Computed values

BAs3N [P-3] was studied in HSE06, where its theoretical bandgap energy equals 0.00 eV. Within r2SCAN+rVV10, monoclinic Li2BaBi4O12 [No. 12] is found to have a shear modulus μ of 35.7 GPa and an E of 92.9 GPa. Hf8In2Al2N5 [P-3m1] was studied in r²SCAN, where its volume per atom equals 15.5 Å^3/atom. Within r²SCAN, the (010) surface of Sc5Ge2S3 [Cmmm] is found to have a H2 adsorption energy ΔE_ads in the molecular state from r2SCAN of -0.16 eV. Within r²SCAN, orthorhombic LiY4AlSi2 [No. 25] is found to have a shear modulus μ of 37 GPa and an E of 94 GPa. The (100) facet of monoclinic ThB4O8 [No. 15] was studied in r²SCAN, where its γ_surf equals 1.09 J/m². orthorhombic VSiO4 [No. 63] was studied in r2SCAN+U, where its volume per atom equals 10.7 Å^3/atom. Within r²SCAN, the (001) facet of orthorhombic Ba2WO5 [No. 62] is found to have a VBM depth below vacuum of 3.92 eV.